a-InGaZnO4, Ga atom (with a share of the trapped electrons; neighbours O at 1.92, 1.93, 1.95 and 2.02 Å; nearest metal Zn at 3.07 Å; 1.85 Å from the defect) at an O vacancy (charge 0; the missing O was bonded to 3 In and 1 Ga; nearest metals Ga at 1.8 Å, In at 2.0 Å, In at 2.3 Å, In at 2.6 Å and Ga at 3.6 Å)
functional: LAK ΔSCF on r2SCAN geometries
remark: not checked against measurements; a learned potential made the glass; it may ionize in a larger cell
E_B(Ga 2p) − ⟨E_B(Ga 2p, defect-free film)⟩: -0.27 eV